{"formula": "an As vacancy with added 2 F near the interface of Al2O3 on Ga-terminated GaAs(001)", "case": "1.7 Å into the GaAs from interface 1, the upper cation-terminated (001) face of GaAs against Al2O3", "xc": "hybrid DFT (HSE06)", "remark": "one site in one model; this method missed its lab check", "transition level above valence band of GaAs (+1/-1) [eV]": 0.81}